First-principles data

When LuTi2S4I in P4/mmm is calculated with PBEsol+SOC, the N(E) within ~0.2 eV of E_F is 0.480 states/eV per atom.

We ran DFT (PBEsol) on InGa2AlSe6 in R3 ((0001) plane strained biaxially by -1.6%) (remark: doubtful) and found that its N(E) within ~0.2 eV of E_F is 0.011 states/eV per atom.

When Nb4P2O in P-6m2 is calculated with DFT (PBEsol), the N(E) within ~0.2 eV of E_F is 0.457 states/eV per atom.

We ran DFT (PBE) on Nb2Mo2CN3 in P2/m (uniaxially strained by +1% along [010]) and found that its N(E) within ~0.2 eV of E_F is 0.276 states/eV per atom, its energy difference ΔE with respect to the unstrained lattice is 1.555 meV per atom and its axial stress under uniaxial loading (tensile positive) is 4.957 GPa.

We ran TPSS on AuIn2Sn2Sb in R3m ((0001) plane strained biaxially by +2.4%, remaining dimensions unchanged) and found that its N(E) within ~0.2 eV of E_F is 0.434 states/eV per atom.

We ran DFT (PBEsol) on cubic perovskite SrTaO3 in Pm-3m (remark: doubtful) and found that its N(E) within ~0.2 eV of E_F is 0.225 states/eV per atom.

We ran DFT (LDA) on TiSnS2Se2 in Pm and found that its N(E) within ~0.2 eV of E_F is 0.244 states/eV per atom.

We ran DFT (LDA) on W3Ta5 in P2/m and found that its N(E) within ~0.2 eV of E_F is 0.733 states/eV per atom.